Calculated properties

Crystal, Space group, Case, Functional, Average outward displacement of the defect's nearest neighbors [Å], max. displacement of host atoms [Å]
GaAu₂Sr₅, "Fmmm, #69", "neutral strontium-site vacancy (4-fold site), 32-atom supercell", r2SCAN, 0.170, 0.241